Simulation summary

According to DFT (r2SCAN), an In atom (neighbours O at 2.09, 2.15, 2.21, 2.22, 2.24 and 2.63 Å; nearest metal Zn at 3.13 Å; 5.18 Å from the defect) at an O vacancy holding one H (charge 0; as H on metal; the missing O was bonded to 1 In, 1 Ga and 2 Zn; nearest metals Ga at 1.6 Å, In at 2.0 Å, Zn at 2.6 Å, Zn at 2.7 Å and Zn at 2.7 Å) in a-In–Ga–Zn–O with cation ratio In:Ga:Zn = 5:1:6 (remark: a learned potential made the glass; it may ionize in a larger cell; this form is never the stable one in HSE06) has a Ns↑ − Ns↓ in the atom's PAW sphere of 0.005 electrons, a spin-up minus spin-down p occupancy of the atom's PAW sphere of 0.002 electrons and a d component of the site-projected spin magnetisation (PAW sphere) of 0.001 electrons.
At the PBEsol on r2SCAN geometries level, Ir_Ru at the (111) CTB in ruthenium (space group Fm-3m, cubic) (remark: not checked against measurements) shows a segregation energy at the site closest to the fault plane (negative = bound) of 0.134 eV and a ΔE_seg (most favorable site near the fault, negative = segregation favored) of 0.004 eV.
At the PBEsol on rescaled r2SCAN geometries (VASP) level, interstitial sodium at an intrinsic stacking fault on the (111) plane of aluminum antimonide (space group F-43m, cubic) (charge state +1) (remark: not checked against measurements; uncertain by about 0.005 eV from the potential step across the fault) shows a minimum segregation energy over sites in the planar fault, for the side of the polar fault on which the defect has the lower energy, negative if bound to the fault of -0.298 eV.
According to hybrid DFT (HSE06), a substitutional Al impurity at the Si site paired with a substitutional N impurity at the O site in zircon-type ZrSiO4 (charge +3, spin 1/2, about C1 symmetry, nucleus: Zr with 8 O at 2.08 to 2.65 Å, 3.44 Å from the atom with the most spin) has a quadrupole interaction constant eQV_zz/h for zirconium-91 of -42.7 MHz, a quadrupole asymmetry parameter of 0.25, a N↑ − N↓ in the atom's Voronoi cell of 0.012 electrons, a Ns↑ − Ns↓ in the atom's PAW sphere of 0.001 electrons, a site-projected net spin of p character (PAW sphere) of 0.001 electrons and a Nd↑ − Nd↓ in the atom's PAW sphere of 0.006 electrons.
At the G0W0@ωB97X-D3(BJ)//ωB97X-D3(BJ) level, gaseous SnMe3(NEt2) (name: (diethylamido)trimethyltin) (remark: not checked against measurements) shows an EB of occupied level 14 (numbered from the HOMO, degenerate levels grouped) of 18.9 eV, an EB of occupied level 15 (numbered from the HOMO, degenerate levels grouped) of 20.3 eV, an EB of occupied level 16 (numbered from the HOMO, degenerate levels grouped) of 21.8 eV, an EB of occupied level 17 (numbered from the HOMO, degenerate levels grouped) of 22.4 eV, an EB of occupied level 18 (numbered from the HOMO, degenerate levels grouped) of 22.6 eV and an EB of occupied level 19 (numbered from the HOMO, degenerate levels grouped) of 24.1 eV.
At the r2SCAN+rVV10 level, the etch step (*N)2(*NH)SiF + HF(g) + NH3(g) → (*N)(*NH)SiF2 + *NH + NH3(g) (HF breaking the Si-N back bond (to *N), with NH3 as the proton's relay) on amorphous Si3N4 surface with 4.3 F/nm² and 4.3 NH/nm² (site: Si, initial bonds: F 1.59 Å, N 1.69 Å, N 1.80 Å, N 1.84 Å, bond broken: 1.84 Å, cell area: 1.16 nm²) (remark: its edge-sharing tetrahedra may be unusually reactive; one patch of a glass that a learned potential made; one site of one small amorphous model; the surface is metastable, as it has a lower form) shows a ZPE(separated products) − ZPE(separated reactants) of 0.17 eV.
At the r2SCAN+rVV10//rev-vdW-DF2 level, the H2 adsorbate on the Al termination of Al3Ti(110) with an existing CH3 adlayer (8.6 CH3 nm⁻²) (1.4 nm² of surface per periodic cell) (remark: the same calculation in rev-vdW-DF2 missed its lab check on clean surfaces; the layer has a lower arrangement that the search missed; the layer is metastable) shows an Ead (negative = bound) of -0.05 eV and a change in adsorbate binding energy from the clean surface (positive = weakened, negative = strengthened) of 0.00 eV.
At the DFT (r2SCAN) level, a Si vacancy plus 3 H atoms near the interface of Si2N2O on an Si(001) substrate (3.5 Å from interface 1 on the Si side) (remark: one site in one model; a broken-symmetry spin state; an unsure charge correction; not checked against measurements) shows an EB (positive = exothermic binding) from 3 atomic H, same charge +1 on both sides of the reaction of 10.98 eV, a binding energy relative to 3 free H atoms (positive if bound), Fermi level at the VBM of Si of 10.86 eV and an energy released on binding 3 free H atoms, EF at mid-gap of Si of 10.48 eV.
At the DFT (r2SCAN) level, a dangling bond of Ge3≡Ge• type near the Ge(001)/Al2O3 interface (0.7 Å into the Ge from interface 1, the upper (001) face of Ge against Al2O3, total charge 0, reaction: Ge-H + H′2 → Ge-H′ + HH′) (remark: one path at one site in one model; an end point may not be fully relaxed; more than one step, with one saddle converged; HSE06 and r2SCAN have different tops; not checked against measurements) shows an energy at the top of the reaction barrier, taking the isolated uncharged passivated site plus H2 in vacuum as zero of 0.97 eV.
At the rev-vdW-DF2 level, the band of the Hf-N stretch of N bonded to two C and Hf (mixed with the rock of CH3 bonded to N; one mode per cell) at the reacting site after the step Hf(NMe2)4 → Hf(NMe2)3* + NMe2* on bare GaN(10-10) (1.0 nm² cell) (remark: the product may have lower forms) shows an average interatomic distance in the bonds that stretch of 2.080 Å.
According to DFT (r2SCAN), near-interface H interstitial in the nitrided SiO2/4H-SiC(11-20) stack (host a-SiO2, depth from interface 2: 4.9 Å, bonded neighbors: 1 O at q = +1, 1 Si at q = -1) (remark: one site in one model; shallow levels aren't counted; its depth differs with its charge) has a most stable defect charge state at the valence-band edge of 4H-SiC of 1 e and a stable charge state for EF at the 4H-SiC conduction band minimum of -1 e.
According to r2SCAN + SOC, AlNi2Lu2 (space group Immm, orthorhombic) (remark: not checked against measurements) has an areal ballistic conductance for transport normal to the (001) plane of 0.513 ×10¹⁵ S/m², an areal ballistic conductance for transport normal to the (100) plane of 0.663 ×10¹⁵ S/m², an areal ballistic conductance for transport normal to the (010) plane of 0.345 ×10¹⁵ S/m², an areal ballistic conductance for transport normal to the (110) plane of 0.585 ×10¹⁵ S/m², an areal ballistic conductance for transport normal to the (101) plane of 0.675 ×10¹⁵ S/m² and an areal ballistic conductance for transport normal to the (011) plane of 0.406 ×10¹⁵ S/m².